At the r²SCAN level, an O atom (bonded to 2 In and 1 Zn; 2.55 Å from the defect) at interstitial H (charge -1; as H on metal; nearest metals Ga at 1.6 Å, In at 2.6 Å, Zn at 2.7 Å, In at 3.4 Å and Ga at 3.6 Å) in a-InGaZnO₄ (low density, 4.75 g/cc) (remark: not checked against measurements; a learned potential made the glass; usually not the lowest form at this charge; without the cell's charged background, about 0.2 eV higher per unit of positive charge; with the core hole its sign may differ) shows an O 1s binding energy shift without final-state effects, relative to the O average in the defect-free film of -0.39 eV and an initial-state chemical shift of the O 1s XPS binding energy from the same atom's defect-free value of -0.15 eV.